| Crystal | Symmetry | Case | lab value | Functional | Remark | Result |
|---|---|---|---|---|---|---|
| Al2GaInSb4 | P3m1 | point defect Cd_In, site fraction 1/4 | - | LAK | - | calculated largest gap near EF 0.430 eV; calculated electronic gap between occupied and empty levels 0.000 eV |
| lacunar spinel Ta4GaSe8 | - | neutral point defect Ta_i, 26-atom cell, μi = μi(pure element) | - | r2SCAN meta-GGA | doubtful: it includes the strain energy of another functional's geometry | ΔEf 2.56 eV |
| lithium niobite (NbLiO2) | - | - | - | DFT (PBEsol) | - | calculated electronic band gap 1.58 eV |
| AlInSc3N5 | Cm | (010) face, 8.9 Å thick film | - | r2SCAN meta-GGA | doubtful: it includes the strain energy of another functional's geometry | surface energy 1.13 J/m2 |
| MoGeSi | I4mm | (100) face, 4.9 Å thick film | - | DFT (PBE) | - | average nearest-neighbor distance 2.504 angstrom; z_max − z_min of the slab's atomic positions 3.649 angstrom; shortest interatomic contact 2.364 angstrom |
| 9R-ZnS | - | neutral point defect V_S (site 1 of 3), 24-atom cell, S-rich growth conditions | - | DFT-LDA | - | ΔEf 4.14 eV |
| Bi2Sb2Se3Te3 | Pm | sheet, 1 layer | - | PBE+D4 | - | energy of cleavage 0.45 J/m2 |
| TiCrC2 | R-3m | neutral Cr-on-Ti antisite, 28-atom cell | - | DFT (PBEsol) | doubtful | mean radial shift ⟨Δr⟩ of the defect's first neighbours (negative if inward) -0.036 angstrom; largest displacement magnitude among host-lattice atoms 0.075 angstrom |
| TaAlO4 | Cmmm | point defect Zn_Al, site fraction 1/4 | - | r2SCAN meta-GGA | - | calculated largest gap near EF 2.594 eV; calculated electronic gap between occupied and empty levels 0.000 eV |
| HfTi | C2 | (100) surface, 10.5 Å film | - | DFT (PBEsol) | - | average nearest-neighbor distance 2.797 angstrom; z_max − z_min of the slab's atomic positions 9.123 angstrom; shortest interatomic contact 2.677 angstrom |
| rocksalt NaBr | Fm-3m | point defect Hg_Na, site fraction 1/16 | - | PBE+D3(BJ) | doubtful: it includes the strain energy of another functional's geometry | substitution energy 3.39 eV |
| w-BN | P6_3mc | (11-20) face, 7.6 Å thick film | bulk BN (phase not stated): band gap = 5.9 eV (298 K) | HSE06@PBE | - | calculated electronic band gap 5.46 eV |
| SnGeO4 | I4_1md | - | - | DFT (PBE) | - | lattice constant a 6.617 angstrom; unit-cell edge length c 6.150 angstrom |
| FeMo3 | Fm-3m | - | - | DFT (PBEsol) | - | magnetic moment per atom 0.49 μB per atom |
| ferruccite (NaBF4) | - | - | - | DFT (PBE) | - | calculated direct gap Eg,dir 7.979 eV |
| Mo | - | thin (001)-oriented layer, around 11 angstroms thick, outermost molybdenum swapped out for titanium | - | DFT-LDA | - | work function 3.59 eV |
| 2H-WTe2 | P6_3/mmc | - | - | RPBE | - | calculated direct gap Eg,dir 0.922 eV |
| ZrGeSb | P4/nmm | neutral Zr interstitial, 24-atom cell, from the pure elements | - | LAK | doubtful: it includes the strain energy of another functional's geometry | ΔEf 3.40 eV |
| SnGe3 | P3m1 | - | - | optB88-vdW | - | average volume per atom 27.2 A^3/atom |
| InAlGa2As3Sb | Cm | - | - | DFT (PBEsol) | - | average volume per atom 25.5 A^3/atom |
| AuSn2 | Pbca | (100) surface, 3.5 Å film | - | r2SCAN meta-GGA | - | DOS near EF (about ±0.2 eV) 0.414 states/eV per atom |
| ZnNa2 | I4/mcm | (101) face, 11.2 Å thick film | - | r2SCAN meta-GGA | - | DOS near EF (about ±0.2 eV) 0.473 states/eV per atom |
| Li4GeO4 | Cmcm | - | - | HSE06@PBE | - | calculated electronic band gap 5.89 eV |
| Cs2Se3 | Cmc2_1 | (100) face, 8.1 Å thick film | - | PW91 | - | electron affinity 3.31 eV |